crystal  functional  remark  thermochemical reaction threshold ΔE(0 K) [eV]
gas-phase dissociative ionization e⁻ + SiCl(OEt) → SiCl + OEt⁺ (rearranged) + 2 e⁻  CCSD(T)//ωB97X-D3(BJ)  not checked against measurements  11.16
gas-phase electron-impact dissociative ionization e + SiHF₂Br → SiHFBr⁺ + F + 2e  ωB97M-V//ωB97X-D3(BJ)  not checked against measurements  14.59
dissociative (e,2e) reaction of gas-phase MoH₂F₃ leading to neutral MoH₂F₂ and the F⁺ ion  B2GP-PLYP-D3(BJ)//ωB97X-D3(BJ)  not checked against measurements; a ground state's spin is unsure  21.71
the gas-phase dissociative ionization e⁻ + aniline → C6H6N (SMILES [NH]c1ccccc1) + H⁺ + 2 e⁻  B2GP-PLYP-D3(BJ)//ωB97X-D3(BJ)  this method's mean absolute error is over its lab check's limit; spin-contaminated  17.57